When P_Sb (next to 4 In) in orthorhombic As4Ga3In3Sb2 (Pmm2, orthorhombic) (1 in 4) is calculated with MS-PBEl (remark: doubtful: it includes the strain energy of another functional's geometry), the substitution energy is -0.43 eV.
When Al_Mg (site 2 of 3) in orthorhombic Ba2GaMg4Sn3 (C222, orthorhombic) (1 in 12) is calculated with DFT-PBEsol, the substitution energy is 0.24 eV.
We ran DFT-PBEsol on Sb_Se (next to 4 Ag and 2 Bi) in monoclinic Ag3BiSe4 (C2/m, monoclinic) (1 in 16) and found that its substitution energy is 0.60 eV.
When Ba_Sr in rhombohedral GaMgNiSr (R3m, rhombohedral) (1 in 8) is calculated with DFT-r2SCAN, the substitution energy is 0.19 eV.
When Ge substituting for As in B3As2Sb (I-4m2) (1 in 10) is calculated with DFT-r2SCAN, the substitution energy is 0.91 eV.
We ran WC on Cl_Te (site 2 of 2) in monoclinic In3LaTe6Y2 (C2/m, monoclinic) (1 in 18) (remark: doubtful: it includes the strain energy of another functional's geometry) and found that its substitution energy is -0.61 eV.
When As_C (site 1 of 6) in trigonal C6Nb2Si3W (P3m1, trigonal) (1 in 24) is calculated with DFT-HSE06, the substitution energy is 2.06 eV.
When Ge substituting for Al (site 2 of 2) in In3GaAl2As6 (Pm) (1 in 4) is calculated with DFT-r2SCAN (remark: doubtful), the substitution energy is 1.88 eV.
We ran SevenNet-l3i5 (machine-learned potential) on Ni substituting for Pt (4-fold site) in Ca2Pt3AlSi4 (C222) (1 in 9) and found that its substitution energy is 0.85 eV.
When O_N (next to 1 Al and 3 Ga) in orthorhombic AlGa3N4 (Pmm2, orthorhombic) (1 in 16) is calculated with DFT-r2SCAN, the substitution energy is -0.43 eV.
We ran DFT-PBEsol on Zr_Hf (next to 12 Al, 1 Hf and 3 Ti) in rhombohedral Al8Hf3Ti (R3m, rhombohedral) (1 in 12) and found that its substitution energy is -0.28 eV.
When Sn_In (site 1 of 3) in orthorhombic In8La2Rh (Cmmm, orthorhombic) (1 in 24) is calculated with DFT-HSE06, the substitution energy is -0.11 eV.